{"formula": "interstitial H near the interfaces of the HfO2/SiO2 stack on Si(110)", "case": "2.7 Å into the amorphous SiO2 from interface 3, the second interface of SiO2 with HfO2, bonded to 1 O at charge +1, bonded to 1 Hf at charge -1", "xc": "HSE06", "remark": "one site in one model; its depth differs with its charge", "net spin moment, q = -1 [μB]": 0.00, "nearest-neighbor distance of the H atom, to Hf, charge state -1 [Å]": 1.838, "intrinsic atomic orbital (IAO) partial charge of H in charge state -1 [e]": -0.33}
{"formula": "Ge vacancy near the pseudomorphic Si0.5Ge0.5/Si(001) interface", "case": "0.7 Å deep in Si0.5Ge0.5 from interface 1, site coordinated by 1 Ge and 3 Si", "xc": "HSE06", "remark": "one site in one model", "net spin moment, q = -1 [μB]": 1, "R_min(Si-Si) across the vacancy (charge -1) [Å]": 3.25, "peak single-atom spin from Hirshfeld population analysis, on Si, in the -1 charge state [μB]": 0.23}
{"formula": "interstitial H near the interface of amorphous HfO2 on amorphous InGa3Zn2O8", "case": "1.1 Å into the amorphous InGa3Zn2O8 from interface 1, bonded to 1 O at charge +1, bonded to 2 Zn at charge -1", "xc": "HSE06", "remark": "one site in one model", "net spin moment, q = -1 [μB]": 0.00, "nearest-neighbor distance of the H atom, to Zn, charge state -1 [Å]": 1.725, "intrinsic atomic orbital (IAO) partial charge of H in charge state -1 [e]": -0.53}
{"formula": "Fe_W + H adatom pair in a suspended 2H-WSe2 monolayer", "xc": "HSE06", "remark": "the same atoms are lower as another defect; the spin is unsure; such sites, shapes and spins missed their lab check", "overall spin moment when the charge is 0 [μB]": 3}